Co₇Ni₅ (space group Pmm2, No. 25), neutral V_Co (site 5 of 5), in the cobalt-rich limit, using a cell of 36 atoms by BEEF-vdW (remark: doubtful: it includes the strain energy of another functional's geometry) → defect formation enthalpy ΔHf 1.58 eV
Pt2Au13 (space group P-1), neutral Pt vacancy, 30-atom cell, Au-rich by PBEsol → defect formation enthalpy ΔHf 0.67 eV
HfAgZn₁₄ (space group Amm2, No. 38), neutral Ag_Zn (next to 12 Zn), vs. pure elements, 32 atoms/cell by r2SCAN → defect formation enthalpy ΔHf -0.10 eV
Ga2AlN2P (space group Imm2), neutral Al-on-P antisite, 30-atom cell, from the pure elements by PET-OMat-S (machine-learned potential) → defect formation enthalpy ΔHf 2.86 eV
Ti₄WIn₃ (space group P4/mmm, No. 123), neutral V_In (13-fold site), vs. pure elements, 32 atoms/cell by PBEsol → defect formation enthalpy ΔHf 1.97 eV
SrLa₂InN (space group P4/mmm, No. 123), neutral V_N, vs. pure elements, 30 atoms/cell by HSE06 (remark: doubtful: it includes the strain energy of another functional's geometry) → defect formation enthalpy ΔHf 3.04 eV
Sc₂Pt₉Zn (space group P4/mmm, No. 123), neutral Hᵢ, vs. pure elements, 24 atoms/cell by r2SCAN+SOC → defect formation enthalpy ΔHf 0.42 eV
ordered SnS₁.₅Te₀.₅ (space group P3m1, No. 156), neutral V_Te, vs. pure elements, 24 atoms/cell by r2SCAN+D3(BJ) → defect formation enthalpy ΔHf 0.65 eV
Zr₂Ti₂VC₅ (space group R3̄m, No. 166), neutral Vac_V, vs. pure elements, 40 atoms/cell by LAK (remark: doubtful: it includes the strain energy of another functional's geometry) → defect formation enthalpy ΔHf 6.84 eV
Pd9Sn2Bi (space group P4/mmm), neutral Sn-on-Pd antisite (site 3 of 4), 24-atom cell, from the pure elements by SCAN+rVV10 (remark: doubtful: it includes the strain energy of another functional's geometry) → defect formation enthalpy ΔHf 1.65 eV
Zr₃Cr₈Al (space group P3m1, No. 156), neutral V_Cr (site 2 of 4), vs. pure elements, 36 atoms/cell by HSE06 (remark: doubtful: it includes the strain energy of another functional's geometry) → defect formation enthalpy ΔHf 0.74 eV
CsRbMgSn (space group Amm2, No. 38), neutral Mg_Sn (site 1 of 2), vs. pure elements, 32 atoms/cell by r2SCAN → defect formation enthalpy ΔHf 2.08 eV
NbFePd₁₄ (space group P4/mmm, No. 123), neutral Fe_Pd (site 4 of 5), vs. pure elements, 32 atoms/cell by optB86b-vdW (remark: doubtful: it includes the strain energy of another functional's geometry) → defect formation enthalpy ΔHf 0.16 eV
PbPo (space group Fm-3m), neutral Pb-on-Po antisite, 32-atom cell, Po-rich by vdW-DF-cx (remark: doubtful: it includes the strain energy of another functional's geometry) → defect formation enthalpy ΔHf 2.31 eV
MgTi₂Pt₂CuZn₂ (space group P4̄m2, No. 115), neutral Cu_Ti, vs. pure elements, 32 atoms/cell by PET-OMat-S (machine-learned potential) → defect formation enthalpy ΔHf 1.05 eV
ZrAu6Ag (space group C2/m), neutral Zr vacancy, 32-atom cell, from the pure elements by r2SCAN → defect formation enthalpy ΔHf 2.67 eV
Sc₆InS₄ (space group P2₁/m, No. 11), neutral V_Sc (6-fold site), vs. pure elements, 44 atoms/cell by LDA (remark: doubtful: it includes the strain energy of another functional's geometry) → defect formation enthalpy ΔHf 2.15 eV
HfTi3Ni3Si5 (space group Pm), neutral Si-on-Ti antisite (next to 3 Ni, 7 Si and 2 Ti), 24-atom cell, from the pure elements by r2SCAN+SOC (remark: doubtful: it includes the strain energy of another functional's geometry) → defect formation enthalpy ΔHf -0.08 eV
HfCu₈In₃ (space group P3m1, No. 156), neutral V_Cu (site 1 of 4), vs. pure elements, 36 atoms/cell by MACE-MPA-0 (machine-learned potential) → defect formation enthalpy ΔHf 0.98 eV
ScPt₉Sn₂ (space group P4/mmm, No. 123), neutral V_Pt (site 3 of 4), vs. pure elements, 24 atoms/cell by SevenNet-l3i5 (machine-learned potential) → defect formation enthalpy ΔHf 0.86 eV
Ti₄N (space group Cmmm, No. 65), neutral Nᵢ, in the titanium-rich limit, using a cell of 30 atoms by LDA (remark: doubtful: it includes the strain energy of another functional's geometry) → defect formation enthalpy ΔHf -0.62 eV
Ba2PdSe (space group R-3m), neutral Pd vacancy, 28-atom cell, from the pure elements by HSE06 (remark: doubtful: it includes the strain energy of another functional's geometry) → defect formation enthalpy ΔHf 1.06 eV
ordered SnSe₁.₅Te₀.₅ (space group Pm, No. 6), neutral Se_Te, vs. pure elements, 24 atoms/cell by r2SCAN+D3(BJ)-ATM → defect formation enthalpy ΔHf -0.56 eV
HfNb₅C₃N₃ (space group P3m1, No. 156), neutral V_C (site 3 of 3), vs. pure elements, 48 atoms/cell by vdW-DF3-opt1 (remark: doubtful: it includes the strain energy of another functional's geometry) → defect formation enthalpy ΔHf 1.22 eV